DFT results

compound	symmetry	case	theory	remark	result
R-3 CrGeTe3(0001) on P-3m1 La2O3(0001)	-	-	r2SCAN+rVV10 with HSE06 band edges	this method missed its lab check	barrier height for electrons going from the substrate to the film -3.53 eV
Al4Mg2Si5O18	Cccm, no. 66	point defect Al(Si), site 4a at 0 0 0.25, in the growth that favours it most	r2SCAN with HSE06 band edges	further charges may be stable	defect formation enthalpy with the Fermi energy at midgap 0.74 eV
Ca4MgSi2N6	Fddd	Mg on Ca's site, site 16g at 0.12 0.12 0.29, in the growth that favours it most	r2SCAN with HSE06 band edges	-	defect formation enthalpy with the Fermi energy at midgap 0.66 eV
Pt4RhFe3	Pmma, no. 51	-	r2SCAN+SOC	-	Rh orbital moment for magnetization along the c axis 0.044 μ_B; m_orb(Rh) for M ∥ a 0.037 μ_B
pyrochlore lanthanum zirconate	-	point defect Co(Zr), in the growth that favours it most	r2SCAN with HSE06 band edges	further charges may be stable	defect formation enthalpy with the Fermi energy at midgap 1.02 eV
P3121 GaAsO4(01-12) on P3121 GeO2(10-11)	-	-	r2SCAN+rVV10	-	work of interfacial separation 1.61 J m-2; interfacial dipole 0.03 eV
Pt8Pd2Ru	C2/m, no. 12	-	r2SCAN	-	Ru quadrupolar asymmetry parameter ηQ 0.15; main component Vzz of the EFG tensor at Pd -0.70 ×10²¹ V/m²
Ba2InO3F	P4/nmm	Ba on In's site, in the growth that favours it most	r2SCAN with HSE06 band edges	further charges may be stable	defect formation enthalpy with the Fermi energy at midgap 1.58 eV
Ba4RhPt	C2/c	-	r2SCAN+rVV10	-	total magnetic moment per atom 0.0 μB/atom
alumotantite (aluminum tantalate)	-	point defect Si(Al), in the growth that favours it most	r2SCAN with HSE06 band edges	further charges may be stable	defect formation enthalpy with the Fermi energy at midgap -0.88 eV
AgV2Br8	C2/m	-	HSE06	-	calculated band gap Eg 0.3 eV
Zr3Fe2In3	P-62m	-	r2SCAN	-	T_Curie 573 K; mean-field critical temperature 734 K; Curie–Weiss temperature 734 K; energy width of the spin-wave spectrum 435 meV; Dsw 1020 meV Å²; exchange stiffness coefficient 6.5 pJ/m
IrGaLaO6	P-31c, no. 163	-	r2SCAN	-	total magnetic moment per atom 0.0 μB/atom
OsOBrCl	Imm2, no. 44	-	r2SCAN+rVV10 shifted to the HSE06 gap	-	α at 589 nm (direct transitions only) 96 per μm; maximum theoretical PV efficiency for a 0.5-micrometer-thick absorber (direct absorption only) 24.5 %
cubic diamond (carbon)	-	P(C)-As(C) pair	HSE06	As_C–P_C(-1) is lower with its parts further apart	Eb for Fermi energy at the conduction band edge (> 0 is attractive) 0.37 eV
OsAlCa2O6	P2_1/c, no. 14	189Os Mössbauer spectrum	r2SCAN	-	nuclear quadrupole coupling constant of osmium -1.29 mm/s; main component Vzz of the EFG tensor at Os -1.81 ×10²¹ V/m²; Os quadrupolar asymmetry parameter ηQ 0.44
zinc tungstate	P2/c, no. 13	neutral point defect V(W), W-rich	r2SCAN	-	formation energy before relaxation 18.68 eV
MnCu6Zn	P-6m2	-	r2SCAN+SOC	-	Mn orbital moment for magnetization along the c axis 0.011 μ_B; m_orb(Mn) for M ∥ a 0.011 μ_B
ThK3F8	Pm-3m, no. 221	-	HSE06	-	maximum magnitude of the atomic-sphere moment μ(F) 0.13 μ_B
CeOs4P12	Im-3	189Os Mössbauer spectrum	r2SCAN	-	Os isomer shift relative to a ¹⁸⁹Ir source -0.03 mm/s; nuclear quadrupole coupling constant of osmium 11.36 mm/s; main component Vzz of the EFG tensor at Os 16.0 ×10²¹ V/m²; Os quadrupolar asymmetry parameter ηQ 0.00
Zr4Mn3Ir	P2/m	-	r2SCAN	-	main component Vzz of the EFG tensor at Ir 3.48 ×10²¹ V/m²; Ir quadrupolar asymmetry parameter ηQ 0.53; magnitude of e²qQ/h at the Ir site 68.7 MHz; frequency of the uppermost Ir NQR line 35.9 MHz
GaCo5Ti6	Immm, no. 71	-	r2SCAN+SOC	-	magnetocrystalline anisotropy energy per unit volume 0.0040 MJ/m³; magnetocrystalline anisotropy (MCA) 0.0008 meV per magnetic atom
Sn3AgY5	P6_3/mcm, no. 193	119Sn Mössbauer spectrum	r2SCAN	-	quadrupole splitting (QS) at the Sn site -0.75 mm/s; main component Vzz of the EFG tensor at Sn 8.99 ×10²¹ V/m²; Sn quadrupolar asymmetry parameter ηQ 0.09
Ga2CoLa2	P-1, no. 2	-	r2SCAN	-	minimum cobalt–gallium bond distance d_min 2.43 Å; minimum lanthanum–cobalt bond distance d_min 2.87 Å